| compound | space group | theory | result |
|---|---|---|---|
| Li5Au6Sn | Immm | DFT-r2SCAN | total DOS at the Fermi energy calculated with SOC 0.21 per eV per atom |
| Ni4Rh2Pt3 | C2/m | DFT-r2SCAN | total DOS at the Fermi energy calculated with SOC 0.97 per eV per atom; cohesive energy Ec including the spin-orbit interaction 4.97 eV/atom |
| YNiSn4 | Cmmm | DFT-r2SCAN | total DOS at the Fermi energy calculated with SOC 0.36 per eV per atom |
| Hf5VRu4 | P4/mmm | DFT-r2SCAN | total DOS at the Fermi energy calculated with SOC 0.21 per eV per atom; cohesive energy Ec including the spin-orbit interaction 6.63 eV/atom |